DFT results

Crystal, Symmetry, Case, Method, Remark, Result
Pd9 Ta2 Zn1, "P4/mmm, no. 123", "neutral Va(Ta) defect, 24-atom cell", r2SCAN+SOC, -, DOS within ~0.4 eV of EF 0.613 states/eV per atom
B1 Mg2 N3 Zn1, "I4/mmm, no. 139", -, r2SCAN, -, volume per atom 10.5 Å³/atom
O1 Sc2 Zr1, "P6_3/mmc, no. 194", "(10-10) facet, 8.2 Å film", vdW-DF3-opt1, doubtful: it includes the strain energy of another functional's geometry, surface formation energy 1.80 J m⁻²
Ag2 Ca1 S4 Sn1, "I-42m, no. 121", "(1 0 0) facet, 15.3 Å film", PBEsol, -, ionisation energy 5.59 eV
Al1 Lu3 Ru2, "P4/mmm, no. 123", -, r2SCAN, -, cell length a 3.385 Å; c-axis length 10.20 Å; mass per unit volume 10.71 g cm⁻³; mean NN distance 2.887 Å; average bond length from Lu to its 13 closest atoms 3.093 Å
C2 Nb4 S1 Sn1, "P-6m2, no. 187", -, HISS, -, calculated band gap 0.00 eV
TiN (titanium nitride), -, "Cr(Ti) defect, 1 in 16", PBEsol, doubtful, net spin magnetic moment per cell 2.362 μB
ordered PtS1.5Se0.5, "P2_1/m, no. 11", -, rev-vdW-DF2, -, volume per atom 19.1 Å³/atom